Calculated properties

At the r²SCAN0 level, Lu₂C₂N₄O (space group C2/c, No. 15) (constrained to the La₂C₂N₄O lattice) shows a theoretical E_g (direct) of 5.516 eV.
According to GGA-PBEsol, ZrTi2Si2 (space group P4/mbm) (-2% uniaxial strain along [001]) has an electronic DOS in a window of about ±0.2 eV centered on the Fermi energy of 0.751 states/eV per atom, a strain energy of 3.261 meV atom⁻¹ and a stress along the uniaxial loading direction (positive for tension) of -3.479 GPa.
At the MEAM (force field) level, Mn5Fe2Co3 (space group P4/mmm) (-2% biaxial strain in the (100) plane) shows a strain energy of 1.589 meV atom⁻¹ and an average in-plane stress (tensile positive) of -0.740 GPa.
According to GGA-PBEsol, BaSbH (space group P1, No. 1) (under biaxial strain of +3% in the (010) plane) (remark: doubtful: the gap is so narrow that the bands may be inverted) has a m_e* of 0.24 m₀.